La2BiO2 in I4/mmm, Nb substituting for La, 25% Nb by DFT (r2SCAN) → lattice constant a 4.013 Å, lattice constant c 12.94 Å, mean distance from the doped site to its 4 nearest neighbours 2.019 Å, change in volume per atom -12.02 %
Ta-W compound Ta15W in Pm-3m, Zr_Ta defect (site 1 of 4), substituted fraction x = 1/30 by DFT (r2SCAN) → lattice constant a 6.608 Å, mean distance from the doped site to its 8 nearest neighbours 2.944 Å, change in volume per atom 0.707 %
Ag-Al compound Ag3Al in C2/c, Pd_Ag defect (next to 8 Ag and 4 Al), substituted fraction x = 1/24 by DFT (r2SCAN) → lattice constant a 10.02 Å, lattice constant b 5.642 Å, lattice constant c 5.069 Å, mean distance from the doped site to its 12 nearest neighbours 2.849 Å, change in volume per atom -0.612 %
titanium tantalum aluminum carbide TiTa2AlC2 in P63/mmc by DFT (r2SCAN) → lattice constant a 3.083 Å, lattice constant c 18.82 Å
magnesium cadmium zinc oxide MgCdZn2O4 in P-42m by DFT (r2SCAN) → lattice constant a 4.697 Å, lattice constant c 4.645 Å
Zr-Pd-Ga compound ZrPd6Ga in P4/mmm by DFT (r2SCAN) → lattice constant a 3.968 Å, lattice constant c 7.796 Å
Cd4Se2Te3Zn in Imm2 by DFT (r2SCAN) → lattice constant a 4.455 Å, lattice constant b 4.456 Å, lattice constant c 31.47 Å
BeGeTe4Tl2 in I-42m by DFT (r2SCAN) → lattice constant a 8.560 Å, lattice constant c 6.669 Å